## dissociation step H2(a) → 2 H(a) over Ru(10-15) with an adlayer of 5.9 C2H5 per nm², supercell area of 1.35 nm²
harmonic transition-state theory on optB88-vdW//rev-vdW-DF2 results
remark: the same calculation in rev-vdW-DF2 missed its lab check on clean surfaces' barriers; the barrier may be too high, as the path starts above the reactants' lowest state; counts from the reactant's rearranged layer; the top may be too high, as its layer is in a higher form than the reactant's; the search may have missed a lower arrangement of the layer
log10 of the reaction probability per collision from the gas (300 °C, if the layer doesn't block it): -4.3

## polar o-Hf0.5Zr0.5O2 with 6.25% of the cations replaced by Ga and 1.56% of the O sites left vacant as compensation, ε = +1% (biaxial), (001) film, Hf15Zr15Ga2O63 SQS supercell, uniform P reversal, spacer and polar layers trading places
GGA-PBEsol results
remark: not checked against measurements
switching barrier: 20.3 meV per formula unit
energy of the reversed state relative to the start, with the dopants left in place: 16.6 meV per formula unit
spontaneous polarization (half the charge switched along c): 42.6 μC/cm²

## amorphous TiO2 with 4.1 OH/nm², reaction MoCl5 → MoCl4* + Cl* at a full inhibitor layer of butanethiol (bound by BuSH + OH* → C4H9S* + H2O; 2.7 per nm²), less one molecule per cell,, surface cell area 1.46 nm²
r2SCAN+rVV10 results
remark: not checked against measurements; one patch of a glass that a learned potential made
reaction energy (from the separated reactants to the adsorbed products): -1.54 eV

## gaseous FeCp(CO)2⁺, cation of: dicarbonyl(cyclopentadienyl)iron
ωB97M-V//ωB97X-D3(BJ) results
ground-state spin multiplicity: 3

## gas-phase reaction SiMe4 + H2O → SiMe3(OH) + CH4
transition-state theory on ωB97M(2)//PBE0-D3(BJ) results
remark: not checked against measurements; the barrier from the reactants' complex may be much higher
log10 of the rate per molecule in s⁻¹ under 100 Pa of the co-reactant (200 °C): -19.8
log10 of the rate per molecule in s⁻¹ under 100 Pa of the co-reactant (300 °C): -15.8
log10 of the rate per molecule in s⁻¹ under 100 Pa of the co-reactant (400 °C): -13.0

## gaseous GaCl(OMe)⁺, cation of: chloro(methoxo)gallium
ωB97M-V//ωB97X-D3(BJ) results
ground-state spin multiplicity: 1

## Re_4/graphene, most favorable lying-down configuration
r2SCAN+rVV10 results
shortest Re-Re distance within the cluster: 2.27 Å
shortest distance to a surface C atom: 2.23 Å
net Bader charge on the cluster: 1.05 e
net Hirshfeld spin moment on the cluster: 0.0 μB
adhesion energy against the free cluster frozen in this shape (positive if bound): 1.89 eV

## 4H-SiC(0001), with one H on each top Si atom, after adsorbing 3.1 HCl per nm², 0.98 nm² cell
HSE06//r2SCAN+rVV10 results
remark: a rebuilt layer, which a real surface needn't reach; on the hexagonally stacked one of this polytype's two terraces; r2SCAN+rVV10 missed its lab check on level shifts
highest occupied level of the slab's upper half (relative to vacuum): -7.28 eV
lowest unoccupied level of the slab's upper half (relative to vacuum): -3.56 eV

## TaN in Fm-3m, Al randomly substituted for Ta, concentration 24% on the tantalum sublattice, 12.0 per 100 sites overall
r2SCAN on PBEsol geometries results
remark: the perfect host distorts too
density of states at the Fermi level: 0.24 states/(eV atom)

## F-43m SiGe with [Ga_Si] = 1.5×10²¹ cm⁻³ (6.25% of Si sites), periodically doped ordered alloy, neutral impurities, r2SCAN cell parameters from before doping, excluding SOC
TASK on r2SCAN geometries results
remark: not checked against measurements
shift of the valence band edge on doping (aligned at the host's cores): 0.208 eV
spectral weight kept by the valence band edge: 95 %
share of the valence band edge on Ga: 5.4 %
shift of the conduction band edge on doping (aligned at the host's cores): 0.121 eV
spectral weight kept by the conduction band edge: 98 %
share of the conduction band edge on Ga: 2.3 %

## otherwise H-terminated Si(110), band of the Si-H stretch of SiH bonded to three Si (2 modes per cell) at the reacting site after the step SiH2Cl2(g) → SiH2Cl* + Cl* (at two bonded surface atoms (bare Si and bare Si)), 1.3 nm² surface cell
GGA-PBEsol results
remark: not checked against measurements; the product may have lower forms
infrared intensity (per cell, field normal to the surface): 8.6 km/mol

## 5-atom palladium nucleus on the clean monoclinic HfO2(-111) surface, before reaction with the surface
r2SCAN+rVV10 results
remark: this method missed its lab check
energy of the heaped or upright form less the flat-lying form: -0.85 eV